First-principles data

formula  symmetry  system  functional  remark  nearest-neighbor K-P distance (charge state -2) [Å]  K displacement from the ideal lattice site, charge state -2 [Å]
InAl3P4  P-43m  K on Al's site, an ordered alloy  DD-RSH-CAM  this charge state isn't settled  2.84  0.49